First-principles data

S on Si's site next to interstitial H in diamond cubic Si (Fd-3m) (charge +1, C3v symmetry, local vibrational mode: the highest of 2, mainly a stretch of Si-H) was studied in DFT (r2SCAN), where its change in harmonic wavenumber upon deuteration at the defect's H site equals -557.9 1/cm, its harmonic H/D frequency ratio with the defect's H replaced by D equals 1.393 and its change in harmonic wavenumber when one silicon-28 atom 1.51 Å from the defect's hydrogen is replaced by silicon-30 equals -1.9 1/cm.
A Hᵢ center in sphalerite-type CdTe (charge -1, C2v symmetry, local vibrational mode: the 3rd highest of 3, a bend or wag of H across its bonds to Cd and Cd) was studied in DFT (r2SCAN), where its change in harmonic wavenumber upon deuteration at the defect's H site equals -162.5 1/cm and its harmonic H/D frequency ratio with the defect's H replaced by D equals 1.408.
Hᵢ-Cᵢ in 4H-SiC (4H polytype, charge -1, C1 symmetry, local vibrational mode: the 5th highest of 7 found about its light atoms, mainly a stretch of Si-C) was studied in DFT (r2SCAN) (remark: further local modes may be missing), where its ¹²C→¹³C isotope shift of the harmonic frequency for the defect's C atom equals -8.2 1/cm and its harmonic frequency shift on substituting ¹³C for ¹²C at a neighbouring site 1.46 Å from the defect C atom equals -16.0 1/cm.
Hᵢ-Ga_Si in zinc-blende Si₀.₅Ge₀.₅ (an ordered alloy, charge 0, Cs symmetry, local vibrational mode: the highest of 4 found about its light atoms, mainly a stretch of Ge-H) was studied in DFT (r2SCAN) (remark: rough, as the stretch pulls hard on its neighbours), where its change in harmonic wavenumber upon deuteration at the defect's H site equals -633.8 1/cm and its harmonic H/D frequency ratio with the defect's H replaced by D equals 1.409.
C on Si's site next to C on Si's site in beta-Si3N4 (P63/m) (charge -4, C1 but nearly Cs symmetry, local vibrational mode: the 4th highest of 5 found about its light atoms, mostly of atoms other than the defect's C and C, in a phonon gap) was studied in DFT (r2SCAN) (remark: its lab check passed, but had no case like this; the structure may be metastable in r2SCAN; further local modes may be missing), where its Δω_harm (¹²C→¹³C at both defect C atoms) equals -2.9 1/cm.
Within DFT (r2SCAN), Si on Ga's site next to a vacancy of O in InGaZnO4 (P2/m) (Ga and Zn ordered in rows, charge +1, C1 but nearly Cs symmetry, local vibrational mode: the 4th highest of 4, mostly of atoms other than the defect's Si) (remark: its lab check passed, but had no case like this) is found to have a Δω_harm (²⁸Si→³⁰Si at defect Si) of -2.0 1/cm.
Ga on Al's site next to interstitial H in alpha-Al2O3 (R-3c) (charge -1, C3 symmetry, local vibrational mode: the 2nd highest of 2, a bend or wag of H across its bonds to Ga and Al, 2-fold degenerate) was studied in DFT (r2SCAN), where its change in harmonic wavenumber upon deuteration at the defect's H site equals -350.0 1/cm and its harmonic H/D frequency ratio with the defect's H replaced by D equals 1.362.
Within DFT (r2SCAN), Sb_Ge-S_Ge in diamond-cubic Ge (Fd3̄m) (at the measured lattice, charge +1, C3v symmetry, local vibrational mode: the only one, 2-fold degenerate) is found to have an isotopic shift of the harmonic frequency on replacing the defect's ³²S with ³⁴S of -4.3 1/cm.
Within DFT (r2SCAN), Hᵢ-P_Se in 2H-WSe₂ (P6₃/mmc) (2H polytype, at the measured lattice, charge 0, C3v symmetry, local vibrational mode: the 3rd highest of 4) is found to have a change in harmonic wavenumber upon deuteration at the defect's H site of -5.5 1/cm and a harmonic H/D frequency ratio with the defect's H replaced by D of 1.014.
Within DFT (r2SCAN), a vacancy of O next to interstitial H in wurtzite ZnO (P63mc) (charge +1, C3v symmetry, local vibrational mode: the highest of 2, 2-fold degenerate) (remark: the H fills the vacancy) is found to have a change in harmonic wavenumber upon deuteration at the defect's H site of -239.9 1/cm and a harmonic H/D frequency ratio with the defect's H replaced by D of 1.370.
A N_Ga center in wurtzite GaN (P6₃mc) (charge +1, C3v symmetry, local vibrational mode: the highest of 5, 2-fold degenerate) was studied in DFT (r2SCAN) (remark: may lie within the host's longitudinal optical band), where its change in harmonic vibrational frequency on ¹⁵N labelling of the ¹⁴N atom of the defect equals -10.6 1/cm.
Within DFT (r2SCAN), Lu_Hf-C_O in monoclinic HfO₂ (P2₁/c) (charge +2, at a 3-fold site of O, C1 symmetry, local vibrational mode: the 2nd highest of 2, mainly a stretch of O-C) (remark: its lab check passed, but had no case like this) is found to have a ¹²C→¹³C isotope shift of the harmonic frequency for the defect's C atom of -20.7 1/cm and a ¹⁶O → ¹⁸O isotope shift of the harmonic frequency for an O atom 1.43 Å from the defect C atom of -13.8 1/cm.
Within DFT (r2SCAN), Hᵢ-C_O in bixbyite In₂O₃ (Ia3̄) (charge +1, C1 symmetry, local vibrational mode: the 4th highest of 6, mainly a stretch of O-C) (remark: its lab check passed, but had no case like this) is found to have a ¹²C→¹³C isotope shift of the harmonic frequency for the defect's C atom of -15.1 1/cm and a ¹⁶O → ¹⁸O isotope shift of the harmonic frequency for an O atom 1.49 Å from the defect C atom of -22.2 1/cm.
Within DFT (r2SCAN), Si_In-P_In in ZB InP (charge +1, Cs symmetry, local vibrational mode: the 3rd highest of 10 found about its light atoms) (remark: the defect has a further local mode, which wasn't calculated; further local modes may be missing) is found to have a Δω_harm (²⁸Si→³⁰Si at defect Si) of -7.3 1/cm.
C_O-Al_Zr in m-ZrO₂ (charge +3, at a 3-fold site of O, C1 symmetry, local vibrational mode: the 3rd highest of 3) was studied in DFT (r2SCAN) (remark: its lab check passed, but had no case like this; may lie within the host's longitudinal optical band), where its ¹²C→¹³C isotope shift of the harmonic frequency for the defect's C atom equals -6.6 1/cm.
B_Si-As_Si in α-quartz SiO₂ (charge 0, C1 symmetry, local vibrational mode: the 3rd highest of 3, in a phonon gap) was studied in DFT (r2SCAN) (remark: its lab check passed, but had no case like this; the structure may be metastable in r2SCAN), where its harmonic vibrational frequency shift on substituting ¹⁰B for the defect's ¹¹B equals 13.7 1/cm.
Within DFT (r2SCAN), Ti_Ga-C_O in β-Ga₂O₃ (C2/m) (charge -1, at a 4-fold site of O and a 6-fold site of Ga, C1 symmetry, local vibrational mode: the only one) (remark: its lab check passed, but had no case like this) is found to have a ¹²C→¹³C isotope shift of the harmonic frequency for the defect's C atom of -31.6 1/cm.
Within DFT (r2SCAN), Hᵢ-Va_O in cassiterite (SnO₂) (charge +1, C2v symmetry, local vibrational mode: the highest of 3) (remark: the H fills the vacancy) is found to have a change in harmonic wavenumber upon deuteration at the defect's H site of -271.6 1/cm, a harmonic H/D frequency ratio with the defect's H replaced by D of 1.334 and a ¹⁶O → ¹⁸O isotope shift of the harmonic frequency for an O atom 2.56 Å from the defect H atom of -2.0 1/cm.
N on O's site next to interstitial H in cubic Sc2O3 (Ia-3) (charge 0, C1 symmetry, local vibrational mode: the highest of 2, mainly a stretch of N-H) was studied in DFT (r2SCAN), where its change in harmonic wavenumber upon deuteration at the defect's H site equals -894.5 1/cm, its harmonic H/D frequency ratio with the defect's H replaced by D equals 1.369 and its change in harmonic vibrational frequency on ¹⁵N labelling of the ¹⁴N atom of the defect equals -7.1 1/cm.